DFT results

C<sub>10</sub>H<sub>18</sub>N<sub>2</sub>O<sub>7</sub> in No. 7 by r²SCAN+rVV10 => 2p orbital population per N atom (occupied states) 3.1, occupied N 2p band centre relative to the VBM -6.74 eV
La<sub>3</sub>RhIr in No. 12 by DFT (r2SCAN) => C11 69.2 GPa, C12 44.7 GPa, C13 40.5 GPa, C22 92.3 GPa, C23 52.6 GPa, C33 76.6 GPa
C<sub>15</sub>H<sub>20</sub>BrNO<sub>3</sub> in No. 4 by hybrid DFT (HSE06) => calculated band-gap energy 4.61 eV
Cs<sub>2</sub>Zn<sub>3</sub>PuF<sub>12</sub> in No. 166 by DFT (r2SCAN) => n-type DOS effective mass 31 m_e, effective conduction band density of states (300 K) 4.2e+21 cm⁻³, spacing of the two lowest conduction bands in the spin channel of the CBM 0.00 eV, energy offset to the CBM of the other spin channel 1.12 eV, effective hole mass 1.2 m_e, hole density-of-states effective mass 3.1 m_e
BaZrSeS<sub>2</sub> in No. 123 by r²SCAN+rVV10 => mean Bader basin volume V<sub>Bader</sub> of Ba 28.4 Å³, mean Bader basin volume V<sub>Bader</sub> of Zr 12.2 Å³, mean Bader basin volume V<sub>Bader</sub> of Se 32.6 Å³, mean Bader basin volume V<sub>Bader</sub> of S 29.4 Å³
BiSc5Te4 in Immm by r²SCAN+rVV10 => ΔH<sub>f</sub> -1.21 eV/atom
Ni<sub>2</sub>Pd<sub>6</sub>Zn in No. 69 by DFT (r2SCAN) => mean atomic volume 13.8 Å3/atom
Ag<sub>7</sub>Zn<sub>3</sub> in No. 12 by DFT (r2SCAN) => avg. Bader charge (Ag) -0.13 e, avg. Bader charge (Zn) 0.31 e